1. GeSi3O8 (C2): DFT-PBEsol CBM effective mass 0.60 mₑ
2. SnZn₅S₆ (P3m1): DFT-PBEsol (remark: doubtful: the gap is so narrow that the bands may be inverted) CBM effective mass 0.76 mₑ
3. SrCaZrTiO₆ (P4̄2c), -1% [001] uniaxial strain: r2SCAN+D3(BJ)-ATM (remark: doubtful) CBM effective mass 1.23 mₑ
4. α-NaAlO₂: PBE+D3 CBM effective mass 0.38 mₑ
5. Y4AsO4Cl (P2/m), -0.5% uniaxial strain along [010]: DFT-PBE CBM effective mass 0.69 mₑ
6. ZnSnO₂ (P4mm): LDA+U (remark: doubtful) CBM effective mass 0.34 mₑ
7. ScLuAl₂O₆ (I4̄2m): DFT-PBE CBM effective mass 1.16 mₑ
8. rocksalt CsF, pressurized to 1 GPa: r2SCAN+rVV10 CBM effective mass 0.57 mₑ
9. Ge₂N₂O (Cmc2₁), -1% [001] uniaxial strain: LDA+SOC CBM effective mass 0.32 mₑ
10. Be₂Cd₂SeTe₃ (C2): DFT-PBEsol CBM effective mass 0.16 mₑ
11. SiO₂ (C2/c): DFT-PBE CBM effective mass 0.54 mₑ [experimental value: SiO2 (amorphous): electron mass = 0.5 m_e (film, tunnelling effective mass, thermally grown thin oxide, Fowler-Nordheim tunnelling)]
12. La3Au3As4 (I-43d): DFT-PBEsol CBM effective mass 0.32 mₑ
13. SnO₂ (P4₂/nmc): optB88-vdW CBM effective mass 0.14 mₑ [experimental value: SnO2 (rutile, P42/mnm): electron mass = 0.24 m_e]
14. BaSrHf2O6 (P4/mmm), +1% uniaxial strain along [110]: GLLB-SC CBM effective mass 0.56 mₑ
15. Sr₂HfZrO₆ (P2₁/c): DFT-r2SCAN CBM effective mass 0.69 mₑ
16. SnSi₄C₅ (R3m), ε_biax = +0.75% in the (101̄0) plane: DFT-PBEsol CBM effective mass 0.37 mₑ
17. CdTe, fixed HgTe cell: DFT-PBEsol CBM effective mass 0.05 mₑ [experimental value: unstrained CdTe (cubic, F-43m): electron mass = 0.096 m_e]
18. TaVO₅ (P2₁/m), -3% [100] uniaxial strain: DFT-PBEsol (remark: doubtful) CBM effective mass 3.57 mₑ
19. 3R-MoS2 (R3m): DFT (LDA) CBM effective mass 0.59 mₑ [experimental value: MoS2 (P63/mmc): electron mass = 0.85 m_e (approximate, electron-doped surface layer, density of order 1e13 cm-2, ARPES)]
20. In₂SeS (Pmn2₁), ε_biax = -1.6% in the (001) plane: DFT-r2SCAN CBM effective mass 0.29 mₑ
21. AgLi₃H₈N₄ (I4̄): vdW-DF-C09 CBM effective mass 0.51 mₑ
22. Pb2BiNbO6 (Amm2), -3% biaxial strain in the (010) plane: mBJ CBM effective mass 0.72 mₑ
23. HfO2 (P42/nmc), +4.5% biaxial strain in the (001) plane, other dimensions held: DFT-PBE CBM effective mass 0.77 mₑ
24. PbZnTe₂ (P4̄m2): DFT (LDA) (remark: doubtful: the gap is so narrow that the bands may be inverted) CBM effective mass 0.22 mₑ